Crystal	Space group	System	Functional	Theoretical specific capacity for lithium insertion [mAh/g]
vanadium oxide V$_5$O$_6$	Fddd, #70	element: Li	derived from the filling of voids (a learned potential's choice of filling)	75
niobium oxide NbO$_2$	P2$_1$/c, #14	element: Li	DFT-r2SCAN	104